Simulation summary

In the lab, AlF3 (R-3c) shows a band gap of 11.0 eV (approximate value). According to hybrid DFT (HSE06), rhombohedral AlF3 has a calculated band-gap energy of 10.52 eV. According to hybrid DFT (HSE06), SrGa6 [P4/mmm] has a calculated band-gap energy of 0.00 eV. In the lab, Au0.5Pt0.5 (alloy) shows a band gap of 0 eV (metallic, no gap). At the hybrid DFT (HSE06) level, PtAu [P4/nmm] (2 + 2 superlattice) shows a calculated band-gap energy of 0.00 eV. According to DFT (PBEsol), MgPbPAs [I212121, #24] (remark: doubtful: the gap is so narrow that the bands may be crossed or inverted) has a calculated band-gap energy of 0.14 eV. In the lab, unstrained BeS (F-43m) shows a band gap of 5.5 eV. According to DD-r2SCANH, zinc-blende BeS (+1.5% biaxial strain in the (001) plane) has a calculated band-gap energy of 4.50 eV. At the DFT (PBEsol) level, YLu3Co4C4 [I-42m, #121] shows a calculated band-gap energy of 0.00 eV. At the DD-RSH-CAM level, HfMo2O8 [P-3m1] (-2.4% biaxial strain in the (0001) plane) shows a calculated band-gap energy of 6.52 eV. At the RS-DDH level, KSrRhF6 [P312, #149] (+1% biaxial strain in the (11-20) plane) shows a calculated band-gap energy of 7.36 eV. At the hybrid DFT (HSE06) level, MgCu4Sn [F-43m] (+2% biaxial strain in the (001) plane) shows a calculated band-gap energy of 0.00 eV. According to DFT (r2SCAN), K2PtS2 [Immm, #71] (+2% biaxial strain in the (010) plane) has a calculated band-gap energy of 1.45 eV. According to rVV10, K2ThIBr5 [Cm] has a calculated band-gap energy of 3.50 eV. According to HSE12s, Ag3SbTe4 [I-42m, #121] (remark: doubtful) has a calculated band-gap energy of 0.41 eV.